formula; system; method; remark; ¹⁷O QCC (C_Q) [MHz]
amorphous InGaZnO4 of low density (4.75 g/cm³); "O atom (bonded to 2 In and 1 Ga; 2.75 Å from the defect) at interstitial H (charge -1; as H on metal; nearest metals Ga at 1.7 Å, Zn at 1.7 Å, Zn at 3.4 Å, In at 3.6 Å and Zn at 3.6 Å)"; LAK on r2SCAN geometries; "such values missed their lab check; a learned potential made the glass; usually not the lowest form at this charge"; 3.38